DFT results

| Compound | Space group | Case | Method | Remark | Conduction-band effective mass [mₑ] | experiment |
|---|---|---|---|---|---|---|
| Hg2Sn2S3Te | Cm, monoclinic | - | r²SCAN | doubtful: the gap is so narrow that the bands may be inverted | 0.27 | - |
| K2Na2PoS | P4/nmm, tetragonal | - | HSE06 | - | 0.23 | - |
| m-LaNbO4 | - | +1.5% shear deformation between [100] and [010] | HSE06 | - | 1.13 | - |
| C2H5N11O2 | P-1, triclinic | 1.5 GPa | r2SCAN+D3(BJ)-ATM | doubtful | 8.47 | - |
| C8H26Al2N4 | P-1 | - | rVV10 | doubtful: the cell isn't fully relaxed | 1.15 | - |
| CaO2 | Pna21 | - | mBJ | doubtful | 1.95 | - |
| MgZn3S4 | P-43m | - | HISS | - | 0.22 | - |
| InAl5P6 | C222 | - | LDA | doubtful | 0.33 | - |
| Pb4Zr3O10 | I4/mmm, tetragonal | - | LDA | - | 0.40 | - |
| C6H6In2F2S4 | P-1, triclinic | 1 GPa | r2SCAN+D3(BJ) | - | 0.67 | - |
| ZnTe | P6422 | -2.4% biaxial strain in the (11-20) plane | PBEsol | - | 0.05 | unstrained ZnTe (cubic (Td), F-43m): electron mass = 0.12 m_e (single crystal) |
| Cu2ZnSiS4 | Pc | -1.5% biaxial strain in the (001) plane | PBEsol | - | 0.23 | - |
| BaCaMo2O8 | I-4, tetragonal | - | r²SCAN | doubtful | 2.43 | - |
| LaTiNO2 | I2_12_12_1, orthorhombic | biaxially strained by +1% in the (001) plane | PBEsol | - | 0.99 | - |
| CsHI2 | I4/mcm, tetragonal | - | r²SCAN | - | 0.67 | - |
| CsSrCO3F | P-6m2 | -2% biaxial strain in the (11-20) plane | HSE06 | - | 0.52 | - |